Experiment gives HfN (Fm-3m) a work function of 3.7 eV. With r2SCAN meta-GGA, we obtain for the (001) surface of rock-salt HfN (space group Fm-3m) (11.3 Å film) a vacuum work function of 2.11 eV.
With EAM (force field), we obtain for Au2Ag(010) surface (space group Immm) (film 8.2 angstroms in thickness) a surface energy σ of 1.03 J/m^2.
With PET-OMAD-S+D3(BJ) (machine-learned potential), we obtain for Sn5S3Se7 (space group Cm) (remark: without LO-TO splitting) a highest optical phonon frequency at Γ of 292 cm⁻¹.
Experimentally, SiO2 (amorphous) has a mean surface energy of 0.27 J/m² (surface enthalpy). With DFT (PBEsol), we obtain for rutile-type SiO2(100) surface (film 4.2 angstroms in thickness) a surface energy σ of 1.27 J/m^2.
With r2SCAN+rVV10+SOC, we obtain for a Sb-on-Si substitution (Sb_Si) in CaF2-type CoSi2 (1-in-16 replacement) (remark: doubtful: it includes the strain energy of another functional's geometry) a substitution energy of 1.69 eV.
Calculations on AlInGa4N6 (space group Cm) with HSE06@PBE yield a calculated bandgap of 2.69 eV.
With MACE-MPA-0 (machine-learned potential), we obtain for a neutral Ag vacancy (V_Ag) in AgAl (space group R-3m) (Al-rich limit, 32-atom supercell) a defect formation enthalpy ΔHf of 0.50 eV.
With HSE06@PBE, we obtain for ZnSiN2(11-20) surface (space group R3m) (film 7.7 angstroms in thickness) a calculated bandgap of 2.50 eV.